HSE06 on r²SCAN geometries gives an O atom (bonded to 2 In and 1 Ga at 1.83 to 2.14 Å) in amorphous In-Ga-Zn oxide (In:Ga:Zn = 3:1:1) (defect-free, quenched sample 6) (remark: such values missed their lab check; a learned potential made the glass) a C_Q(¹⁷O) of 4.38 MHz.
HSE06 on r²SCAN geometries predicts that an O atom (bonded to 2 In and 2 Zn; 3.42 Å from the defect) at interstitial H (charge -1; as a hydroxyl; nearest metals Zn at 2.5 Å, Zn at 2.6 Å, Zn at 2.6 Å, In at 2.7 Å and In at 2.7 Å) in amorphous indium-zinc oxide (1:2 In:Zn) (remark: such values missed their lab check; a learned potential made the glass; it may ionize in a larger cell; metals trap two of the electrons, and in HSE06 such forms are almost never as stable as charge +1; includes a lasting rearrangement of the glass) has a C_Q(¹⁷O) of 1.32 MHz.
HSE06 on r²SCAN geometries gives an O atom (bonded to 1 Ga and 3 Zn at 1.86 to 2.09 Å) in amorphous In-Ga-Zn oxide (In:Ga:Zn = 1:3:6) (defect-free, quenched sample 8) (remark: such values missed their lab check; a learned potential made the glass) a C_Q(¹⁷O) of -3.12 MHz.
HSE06 on r²SCAN geometries predicts that an O atom (bonded to 4 In; 3.93 Å from the defect) at an O vacancy (charge +2; the missing O was bonded to 3 In; nearest metals In at 1.9 Å, In at 2.2 Å, In at 2.5 Å, In at 3.0 Å and In at 3.2 Å) in amorphous indium-zinc oxide (2:1 In:Zn) (remark: such values missed their lab check; a learned potential made the glass) has a C_Q(¹⁷O) of 2.45 MHz.
HSE06 on r²SCAN geometries gives an O atom (bonded to 3 In; 1.93 Å from the defect) at interstitial H (charge +1; as a hydroxyl; nearest metals Ga at 2.4 Å, In at 2.6 Å, In at 2.7 Å, In at 2.8 Å and In at 3.1 Å) in amorphous indium-gallium oxide (3:1 In:Ga) (remark: such values missed their lab check; a learned potential made the glass) a C_Q(¹⁷O) of 4.29 MHz.
r2SCAN meta-GGA predicts that an O atom (bonded to 2 Ga and 1 Zn; 3.25 Å from the defect) at interstitial H (charge -1; as a hydroxyl; nearest metals Zn at 2.4 Å, Zn at 2.5 Å, Ga at 2.6 Å, Zn at 2.7 Å and Ga at 2.9 Å) in amorphous gallium-zinc oxide (1:1 Ga:Zn) (remark: such values missed their lab check; a learned potential made the glass; metals trap two of the electrons) has a C_Q(¹⁷O) of 5.55 MHz and an EFG asymmetry parameter η of 0.23.
LAK on r²SCAN geometries predicts that an O atom (bonded to 2 Ga and 1 Zn; 2.70 Å from the defect) at interstitial H (charge -1; as a hydroxyl; nearest metals Zn at 2.4 Å, Ga at 2.4 Å, Ga at 2.4 Å, Ga at 2.5 Å and Ga at 2.7 Å) in amorphous mixed oxide of indium, gallium and zinc in the atomic proportions 1:4:1 (remark: such values missed their lab check; a learned potential made the glass; metals trap two of the electrons, and in HSE06 such forms are almost never as stable as charge +1; includes a lasting rearrangement of the glass) has a C_Q(¹⁷O) of 5.02 MHz.
r2SCAN meta-GGA gives an O atom (bonded to 3 Ga at 1.84 to 1.91 Å) in amorphous indium-gallium oxide (1:5 In:Ga) (quenched structure 4, no defects) (remark: such values missed their lab check; a learned potential made the glass) a C_Q(¹⁷O) of 5.93 MHz and an EFG asymmetry parameter η of 0.35.
r2SCAN meta-GGA gives an O atom (bonded to 4 In at 2.15 to 2.33 Å) in amorphous In-Ga-Zn oxide (In:Ga:Zn = 10:1:1) (defect-free, quenched sample 6) (remark: such values missed their lab check; a learned potential made the glass) a C_Q(¹⁷O) of -1.58 MHz and an EFG asymmetry parameter η of 0.44.
HSE06 on r²SCAN geometries gives an O atom (bonded to 3 Ga at 1.84 to 2.10 Å) in Ga<sub>2</sub>O<sub>3</sub> in the amorphous phase (quenched structure 8, no defects) (remark: such values missed their lab check; a learned potential made the glass) a C_Q(¹⁷O) of 5.37 MHz.
r2SCAN meta-GGA gives an O atom (bonded to 3 Ga; 3.00 Å from the defect) at interstitial H (charge -1; as a hydroxyl; nearest metals Ga at 2.5 Å, Zn at 2.6 Å, Ga at 2.7 Å, Zn at 2.8 Å and Ga at 3.0 Å) in amorphous gallium-zinc oxide (5:1 Ga:Zn) (remark: such values missed their lab check; a learned potential made the glass; metals trap two of the electrons) a C_Q(¹⁷O) of 5.37 MHz and an EFG asymmetry parameter η of 0.26.
HSE06 on r²SCAN geometries predicts that an O atom (bonded to 3 Ga; 2.64 Å from the defect) at interstitial H (charge +1; as a hydroxyl; nearest metals Zn at 2.3 Å, Ga at 2.3 Å, Zn at 2.8 Å, Ga at 2.9 Å and Ga at 3.0 Å) in amorphous In-Ga-Zn oxide (In:Ga:Zn = 1:3:2) (remark: such values missed their lab check; a learned potential made the glass; includes a lasting rearrangement of the glass) has a C_Q(¹⁷O) of 3.82 MHz.
r2SCAN meta-GGA gives an O atom (bonded to 1 In, 1 Ga and 2 Zn; 3.03 Å from the defect) at interstitial H (charge -1; as H on metal; nearest metals Ga at 1.7 Å, Zn at 1.8 Å, Zn at 2.3 Å, Ga at 2.4 Å and Ga at 3.5 Å) in amorphous In-Ga-Zn oxide (In:Ga:Zn = 1:1:2) (remark: such values missed their lab check; a learned potential made the glass; usually not the lowest form at this charge) a C_Q(¹⁷O) of 3.38 MHz and an EFG asymmetry parameter η of 0.38.
HSE06 on r²SCAN geometries gives an O atom (bonded to 3 Ga at 1.86 to 2.07 Å) in amorphous indium-gallium oxide (2:1 In:Ga) (quenched structure 5, no defects) (remark: such values missed their lab check; a learned potential made the glass) a C_Q(¹⁷O) of -4.27 MHz.
HSE06 on r²SCAN geometries predicts that an O atom (bonded to 4 In; 2.68 Å from the defect) at interstitial H (charge +1; as a hydroxyl; nearest metals In at 2.6 Å, In at 2.8 Å, In at 2.9 Å, In at 2.9 Å and In at 3.1 Å) in amorphous indium-zinc oxide (5:1 In:Zn) (remark: such values missed their lab check; a learned potential made the glass) has a C_Q(¹⁷O) of 3.28 MHz.
r2SCAN meta-GGA gives an O atom (bonded to 3 In and 1 Zn; 3.51 Å from the defect) at an O vacancy with one H 2.3 Å away (charge -1; as H on metal; the missing O was bonded to 2 In and 2 Zn; the metals nearest to the vacant site are Zn at 1.6 Å, In at 1.8 Å, Zn at 1.9 Å, In at 2.3 Å and Ga at 3.4 Å) in amorphous InGaZnO<sub>4</sub> quenched at 270 K/ps (remark: such values missed their lab check; a learned potential made the glass; it may ionize in a larger cell; metals trap two of the electrons, and in HSE06 such forms are almost never as stable as charge +1) a C_Q(¹⁷O) of 3.28 MHz and an EFG asymmetry parameter η of 0.76.